Calculations on hexagonal Hf4InGaC2 (hafnium indium gallium carbide) (P-6m2, hexagonal) with DFT-r2SCAN yield a density of states within about 0.2 eV of the Fermi level of 0.253 states/eV per atom.